First-principles data

Compound & Symmetry & Case & Theory & Remark & Result \\
\hline
CdAl₄Sb₄S & R3m & selenium-on-antimony substitution (site 3 of 4), 1 in 16 & PBEsol+D3 & doubtful: the moment doesn't fit the electron count, so bands are partly filled on this k-mesh & total spin moment m_s of the cell 0.554 μB; largest single-site spin moment (m_max) 0.070 μB \\
HfNiAl₅ & P4/mmm & neutral hydrogen interstitial, 28-atom cell & r2SCAN & - & maximum host-atom displacement Δr_max 0.099 angstrom \\
CaPbGeO₄ & Fdd2 & - & PBEsol & doubtful: the cell and its end members may not have kept one structure & enthalpy of mixing ΔH_mix from the Fddd end members Ca₂GeO₄ and Pb₂GeO₄ -3.226 meV/atom \\
Cd₈SSe₂Te₅ & Pmm2 & - & r2SCAN & - & calculated largest energy gap near the Fermi level 0.797 eV; calculated electronic gap between occupied and empty levels 0.797 eV \\
BaAu₂Sn & R3̄m & cadmium-on-gold substitution, 1 in 16 & PBEsol & - & DOS near E_F (about ±0.4 eV) 0.451 states/eV per atom \\
Cd3S2Te & C2/c & - & PBEsol & - & formation energy per atom -0.4 eV/atom \\
Ge₈Ru₂AsP₇ & P1 & middle pair & HSE06 & - & a 8.913 angstrom; lattice constant b 9.473 angstrom; cell parameter along the c axis 9.833 angstrom; shortest As–As distance 3.975 angstrom \\
Sn₂NiF₆ & P3̄ & (101̄0) face, 10.1 Å film & r2SCAN & - & calculated bandgap 2.5 eV \\
CoNi2 & C2/c & (110) surface, 10.6 Å film & r2SCAN & - & DOS near E_F (about ±0.2 eV) 0.974 states/eV per atom; spin polarization near the Fermi level -71.48 %; largest single-site spin moment (m_max) 2.048 μB \\
TiMo3S2Se6 & Cm & Bi substituting for S (next to 1 Mo and 2 Ti), 1 in 4 & HSEsol & - & DOS near E_F (about ±0.4 eV) 0.210 states/eV per atom \\
NaAg2TlSe2 & P-3m1 & (11-20) surface, 6.7 Å film & MS1 & doubtful: it includes the strain energy of another functional's geometry & surface energy σ 0.4 J/m^2 \\
cuprous oxide (Cu₂O) & Pn3̄m & (311) face, 3.8 Å film & PBEsol & - & surface energy σ 0.9 J/m^2 \\